First-principles data

gas-phase dissociative electron attachment e⁻ + MgCp(SMe) → Mg(SMe) + Cp⁻
functional: r2SCAN-D4//ωB97X-D3(BJ)
remark: not checked against measurements
Eth (thermochemical, 0 K): 1.73 eV

monoclinic HfO2(001) on amorphous SiO2, Si atom (bonded to 1 H at 1.45 Å and 3 O at 1.62 to 1.66 Å; bonded to the added H; 1.5 Å into the amorphous SiO2 from the interface) at an O vacancy with added 2 H (charge 0; 0.3 Å into the amorphous SiO2 from the interface) in a stack
functional: HSE06 ΔSCF
remark: atoms' shifts narrowly missed their lab check; one small model of the interface; atoms move off their sites; the frozen core made Si's shifts 12% too large in test molecules
Si 2p binding energy shift relative to the average inside the defect-free amorphous SiO₂: -0.61 eV

anatase TiO₂:Ca (1 Ca replacing Ti, 1 O vacancy, 16-formula-unit cell), lowest arrangement found, stress-free, space group Pm, the ideal anatase cell's axes a ≤ b, single domain at 0 K and fixed strain
functional: DFT (LDA)
remark: the same calculation in r2SCAN+rVV10 missed its lab check; functionals give different space groups; the cell is polar, so this may be a frozen ferroelectric's response
effective dielectric constant along the a axis over a ±1 MV/cm field range: 44.3
induced polarization along the a axis at 1 MV/cm for the stiffer field polarity: 3.82 μC/cm2
energy storage density (ESD) at 1 MV/cm in the stiffer of the ±a directions: 1.90 J/cm³
a-axis polarisation induced by a field of 1 MV/cm in the more polarisable sense: 3.85 μC/cm2
energy-storage density W at E = 1 MV/cm (E ∥ a, softer sense): 1.92 J/cm³

gaseous SnF3I, name: trifluoroiodotin
functional: ωB97M-V//ωB97X-D3(BJ)
remark: not checked against measurements
VIE: 11.07 eV
adiabatic ionisation potential (AIP): 10.58 eV
EA (adiabatic): 2.67 eV

zinc-blende ZnSe (space group #216), Cl_{Se}
functional: DD-RSH-CAM
shortest Cl–Zn separation, defect charge +1: 2.55 Å
off-center distance of the Cl dopant, charge state +1: 0.03 Å

HCl* → Cl* + H* on the Si-terminated C49-TiSi₂(021) surface (a < c < b)
functional: harmonic transition-state theory on rev-vdW-DF2
remark: this method missed its lab check on barriers
log10 of the rate constant of the forward reaction in s⁻¹ at 200 °C: 11.8
log10 of the rate constant of the forward reaction in s⁻¹ at 300 °C: 11.7
log10 of the rate constant of the forward reaction in s⁻¹ at 400 °C: 11.7
lg(k_rev/s⁻¹) at 300 °C, site-normalised, unit coverages: -1.3
log10 of the fraction of gas-phase collisions with the surface that lead to reaction at 300 °C: -0.6

reaction Mo(N(CH3)2)4* → Mo(CH3NCH2)(N(CH3)2)3* + H* on Mo(111)
functional: rev-vdW-DF2
length of the breaking C-H bond in the transition state: 1.52 Å
abs(ν_imag) at the TS, rigid slab: 843 cm⁻¹
Bader charge on the adsorbate in the transition state (net): -0.99 e
change in forward activation energy on including zero-point energy: -0.22 eV

surface reaction HCOOH_ads → HCOO_ads + H_ads on Ru(0001) with 9.8 × 10¹⁴ cm⁻² of preadsorbed CO, slab area 1.02 × 10⁻¹⁴ cm² per cell
functional: harmonic transition-state theory on optB88-vdW//rev-vdW-DF2
remark: the same calculation in rev-vdW-DF2 missed its lab check on clean surfaces' barriers
log10 of the rate constant of the forward reaction in s⁻¹ at 200 °C: 5.7
log10 of the rate constant of the forward reaction in s⁻¹ at 300 °C: 6.9
log10 of the rate constant of the forward reaction in s⁻¹ at 400 °C: 7.8
lg(k_rev/s⁻¹) at 300 °C, site-normalised, unit coverages: 3.3